Computed values

Co5GaAs in #123 by PET-OMat-S (machine-learned potential) -> G_VRH 52.10 GPa, E_VRH 141.7 GPa, second-order elastic constant C11 253.7 GPa, second-order elastic constant C12 92.71 GPa, second-order elastic constant C13 158.1 GPa, second-order elastic constant C33 192.9 GPa
BiSbSe2Te in #156, keeping the InSbSe2Te lattice by rev-vdW-DF2 -> G_VRH 20.95 GPa, E_VRH 55.62 GPa, second-order elastic constant C11 84.39 GPa, second-order elastic constant C12 38.99 GPa, second-order elastic constant C13 39.53 GPa